Task: estimate the r2SCAN+U result for Rb$_2$Ni(H$_2$P$_2$O$_7$)$_2$·2H$_2$O (P-1, #2).
Answer: bulk modulus divided by modulus of rigidity 1.88, longitudinal wave speed c$_L$ 3.86 km/s, transverse speed of sound 2.15 km/s, Debye velocity 2.40 km/s, characteristic Debye temperature Θ 314 K and κ$_{min}$ 0.88 W m⁻¹ K⁻¹

Q: What does r2SCAN+rVV10 give for AuPoRb (Pmma, #51)?
A: The zz component of the Rb electric-field-gradient tensor in its principal axis system is 3.32 ×10²¹ V/m², the rubidium electric field gradient (EFG) asymmetry parameter is 0.52, the unsigned quadrupole coupling constant (QCC) of Rb is 10.7 MHz, the highest zero-field quadrupole resonance frequency of the Rb nuclei is 5.60 MHz, the zz component of the Po electric-field-gradient tensor in its principal axis system is -82.8 ×10²¹ V/m² and the polonium electric field gradient (EFG) asymmetry parameter is 0.85.

Task: estimate the r2SCAN+rVV10 result for Br$_2$Rb$_5$S$_4$Sb (Amm2, #38).
Answer: effective hole mass parallel to b 2.2 mₑ and hole effective mass along [001] 3.4 mₑ

Task: estimate the r²SCAN result for Ba2P6O17 (P21).
Answer: occupation n_5p per Ba atom 6.0, DOS-weighted average of E − E$_{VBM}$ over occupied Ba 5p states -9.35 eV, occupation n_3p per P atom 1.2, DOS-weighted average of E − E$_{VBM}$ over occupied P 3p states -5.75 eV, occupation n_2p per O atom 5.0 and DOS-weighted average of E − E$_{VBM}$ over occupied O 2p states -2.79 eV